When a sheet of carbon (C) (-1.6% biaxial strain in its plane) is calculated with WC, the energy relative to the unstrained cell is 20.94 meV/atom and the mean in-plane stress, positive in tension is -7.396 N/m.

When ordered Ga0.5Al0.5P0.5As0.5 [Pmm2, orthorhombic] (-2.4% uniaxial strain along [010], other dimensions held) is calculated with PET-OMAD-S (machine-learned potential), the energy relative to the unstrained cell is 5.415 meV/atom and the uniaxial stress, positive in tension is -3.400 GPa.

We ran PET-OMAD-S (machine-learned potential) on ordered Cd0.125Hg0.125Zn0.75S [P3m1, trigonal] (+2.25% shear strain between [11-20] and [1-100]) and found that its energy relative to the unstrained cell is 0.843 meV/atom and its shear stress is 0.587 GPa.

When SnSi5Ge6 [Pm, monoclinic] (+1.6% uniaxial strain along [100], other dimensions held) is calculated with DFT-PBE, the energy relative to the unstrained cell is 2.345 meV/atom and the uniaxial stress, positive in tension is 2.135 GPa.

We ran DFT (LDA) on zinc-blende GaSb [F-43m] (+2% uniaxial strain along [111]) and found that its energy relative to the unstrained cell is 3.280 meV/atom and its uniaxial stress, positive in tension is 1.887 GPa.

We ran PW91 on calcium nitride hydride (Ca2NH) [P-3m1, trigonal] (+1.5% shear strain between [11-20] and [1-100]) and found that its energy relative to the unstrained cell is 0.534 meV/atom and its shear stress is 0.697 GPa.

When MoZrN2 [P-3m1, trigonal] (+2% uniaxial strain along [0001], other dimensions held) is calculated with PET-OMat-S (machine-learned potential), the energy relative to the unstrained cell is 6.791 meV/atom and the uniaxial stress, positive in tension is 9.864 GPa.

When Mo3NaSe3 [P6_3/m, hexagonal] (-1.5% biaxial strain in the (11-20) plane) is calculated with GFN1-xTB (tight binding), the energy relative to the unstrained cell is 4.153 meV/atom and the mean in-plane stress, positive in tension is -2.390 GPa.